Calculated properties

La2Zn5Al3 in P-4m2 by PET-OMat-S (machine-learned potential) → elastic constant C44 44.31 GPa, Poisson's ratio (Hill average) 0.279, longitudinal speed of sound in a polycrystal 4.552 km/s, transverse speed of sound in a polycrystal 2.522 km/s, elastic Debye temperature 306.8 K
ScBiSe3 in P21/m by DFT-PBEsol → transverse speed of sound in a polycrystal 1.533 km/s, elastic Debye temperature 169.4 K
Cl in Cmce, +0.75% uniaxial strain along [100] by HSE06+D3 → computed smallest direct gap 4.386 eV, energy relative to the unstrained cell -0.077 meV/atom, uniaxial stress, positive in tension 0.052 GPa
tantalum disulfide in R-3m, uniaxial strain ∥ [11-20]: -3%, transverse dimensions constant by DFT (LDA) → density of states within about 0.2 eV of the Fermi level 0.448 states/eV per atom, mean Fermi velocity 5.738 10⁵ m/s, energy relative to the unstrained cell 10.55 meV/atom, uniaxial stress, positive in tension -6.005 GPa
monoclinic silver carbonate, uniaxially strained by +2% along [001] by DFT-r2SCAN → mean electron mass 0.73 m_e
NbCr3C4 in Pm-3m, (001) plane strained biaxially by -3% by DFT-PBEsol → volume 9 Å³/atom
Ta2TiSiC4 in P3m1, ordered P3m1 structure with 30% unlike-atom pairs by HSEsol → density of states within about 0.4 eV of the Fermi level 0.274 states/eV per atom
BaBiPO6 in P312 by LMBJ → computed band gap 2.8 eV
CoPt7 in Fm-3m, -2% biaxial strain in the (001) plane by r2SCAN+SOC → density of states within about 0.2 eV of the Fermi level 0.988 states/eV per atom, largest spin moment on one atom 2.306 μB, largest orbital moment on one atom, in size 0.051 μB
HfPd2In in P4/mmm by MACE-MPA-0 (machine-learned potential) (remark: without LO-TO splitting) → top optical phonon 146 cm-1
HfZrVS6 in Cm, no spin by DFT (LDA) → density of states within about 0.4 eV of the Fermi level 0.644 states/eV per atom
V3Co4Ge2Si2 in Immm by DFT-PBEsol → density of states within about 0.4 eV of the Fermi level 0.947 states/eV per atom, shear modulus (Hill average) 93.20 GPa, Young's modulus (Hill average) 243.6 GPa, Poisson's ratio (Hill average) 0.307, longitudinal speed of sound in a polycrystal 6.772 km/s, transverse speed of sound in a polycrystal 3.573 km/s
FeMn6Pd in Pmm2 by DFT-PBEsol → computed band gap 0.0 eV
ordered Sn3.5Si0.5C3 in R3m by DFT (LDA) → density of states within about 0.4 eV of the Fermi level 0.245 states/eV per atom
C2H4S2 in Pna21, [010]–[100] shear strain: +1.5% by HSE06+D3 → shear stress 0.023 GPa
TiTa2Si2 in P4/mbm by DFT-PBEsol → volume 15 Å³/atom
LuCoGa5 in P4/mmm by MACE-MPA-0 (machine-learned potential) → volume 17 Å³/atom
In4AlN4Sb in R3m by DFT-r2SCAN → computed band gap 0.0 eV
MnCo2Zn3 in Cmmm by PET-OMat-S (machine-learned potential) → energy of formation 0.0 eV/atom
Fr3NaBrCl3 in Amm2 by DFT-PBEsol (remark: without LO-TO splitting) → top optical phonon 155 cm-1
MnFe2Pt2Ni5 in P4/mmm, uniaxially strained by +1% along [100] by DFT-PBEsol → net moment 1.2 μB/atom
W2Ru5Ir in Amm2 by DFT-r2SCAN → volume 14 Å³/atom
Sr2Ti2Sb2OF2 in I4/mmm by DFT-PBEsol → density of states within about 0.2 eV of the Fermi level 0.394 states/eV per atom
Hf4CoSe8 in C2/m by DFT-r2SCAN → energy of formation -1.4 eV/atom
C38H52N2O2 in P-1 by HSE06+D3 → volume 9 Å³/atom
Cu2MnSiS3Se in Cm by DFT-PBEsol → net moment 0.6 μB/atom
Cu3BiS4 in P-43m by rev-vdW-DF2 → density of states within about 0.2 eV of the Fermi level 0.617 states/eV per atom
TiTa2VC3 in R3m by RPA@r2SCAN → energy of formation -0.7 eV/atom
yttrium monocarbide in Fm-3m by r2SCAN+SOC → volume 16 Å³/atom
Cs2NaNbOBr5 in I4mm by DFT-PBEsol → volume 30 Å³/atom
Ta3TiC2Ge2 in P3m1 by DFT-r2SCAN → lattice constant a 3.195 Å, lattice constant c 12.61 Å, density 11.32 g/cm³, mean distance to the nearest neighbour 2.309 Å
Hf3S2Te4 in P3m1 by rev-vdW-DF2 → energy of formation -1.1 eV/atom